Computed values

crystal & space group & case & method & result \\
\hline
diamond-cubic germanium & Fd-3m & neutral vacancy, 32-atom simulation cell & GGA-PBEsol & density of states within about 0.4 eV of the Fermi level 0.232 states/eV per atom \\
monoclinic Ti$_{2}$Sn$_{2}$MoSe$_{10}$ & C2 & - & rev-vdW-DF2 & density of states within about 0.4 eV of the Fermi level 0.492 states/eV per atom \\
orthorhombic CuInAl & Amm2 & - & PBE+D3(BJ) & density of states within about 0.4 eV of the Fermi level 0.345 states/eV per atom \\
orthorhombic Co$_{3}$NiB$_{2}$ & Cmmm & - & GGA-PBEsol & density of states within about 0.4 eV of the Fermi level 0.977 states/eV per atom; spin polarisation near the Fermi level -42.70 %; largest spin moment on one atom 0.996 μB \\